Simulation summary

Calculations on Sr2HfRuO6 [P4/mbm] with GGA-PBEsol (remark: doubtful: it includes the strain energy of another functional's geometry) yield a formation enthalpy of -2.67 eV per atom. Calculations on GeSi5N8 [Pm] (+1.5% isotropic strain within the (001) plane) with GFN1-xTB (tight binding) yield a calculated electronic band gap of 3.75 eV. Calculations on InGaPAs [R3m] with PET-MAD-S 1.6 (machine-learned potential) yield a cell volume per atom of 24.3 Å³/atom. Calculations on Sc5PtSb3 [P6_3/mcm] with GGA-PBE yield a cell volume per atom of 21.8 Å³/atom. With GGA-PBE, we obtain for Er4Co2P5 [P-3m1] a cell volume per atom of 18.8 Å³/atom. With GGA-PBEsol, we obtain for MnFePt6 [P4/mmm] (+1.5% (100) biaxial strain, out-of-plane dimension fixed) (remark: doubtful) a density of states at the Fermi energy of 0.786 states/eV per atom and a spin polarization near EF of 2.54 %. Calculations on VNb2TaO8 [Cmm2] with r²SCAN yield a density of states N(E) averaged over approximately EF ± 0.4 eV of 0.302 states/eV per atom, a spin polarization near EF of 69.24 % and a maximum local spin moment of 2.306 μB. Calculations on Ti3Nb2N5 [R-3m] (-3.6% isotropic strain within the (10-10) plane) with GGA-PBE yield a lattice parameter along the a axis of 3.085 Å, a lattice constant c of 36.40 Å, a theoretical density of 6.873 g/cc, a mean distance to the closest neighbouring atom of 2.105 Å, a shortest Nb nearest-neighbour distance of 2.158 Å and a distance from niobium to the furthest atom in its first coordination sphere of 2.189 Å. Calculations on TaCoCu [Cmcm] (strained +4.5% in shear between [001] and [010]) with GGA-PBE yield a density of states N(E) averaged over approximately EF ± 0.4 eV of 1.163 states/eV per atom, a spin polarization near EF of -1.99 % and a maximum local spin moment of 0.918 μB. Calculations on LaYHf2O7 [Imma] (+0.5% isotropic strain within the (100) plane) with PBE0@PBE yield a calculated electronic band gap of 6.23 eV. Calculations on PdAu [R-3m] (+1.5% isotropic strain within the (0001) plane) with GGA-PBE yield a calculated electronic band gap of 0.00 eV. Calculations on TaNbN2 [P-62m] with GGA-PBE yield a formation enthalpy of -1.17 eV per atom.